First-principles data

Crystal  Functional  Br–H distance in the product (broken bond) [Å]  Mayer bond order of the broken Br-H bond in the product  Distance between the newly bonded Rh and Br atoms in the product [Å]  Rh-Br Mayer BO (bond formed, product)  Distance between the newly bonded Rh and H atoms in the product [Å]  Rh-H Mayer BO (bond formed, product)
the gas-phase oxidative addition RhCp(CO) + HBr → RhHCpBr(CO)  ωB97X-D3(BJ)  2.74  0.00  2.45  0.86  1.54  0.85